r2SCAN+rVV10 run on amorphous HfO2 surface at a coverage of 6.7 OH per nm², Cl atom (bonded to Hf of the surface) of reacted SiMe2Cl2 (split into C2H6ClSi (on O) and Cl (on Hf)), adsorbed at a surface density of 0.84 × 10¹⁴ per cm² (remark: one small patch, and a learned potential made the glass; other products may be lower) finished: bond length Cl-Hf (to the surface) = 2.53 Å, height above the adsorbate-free surface's top heavy atom = 0.8 Å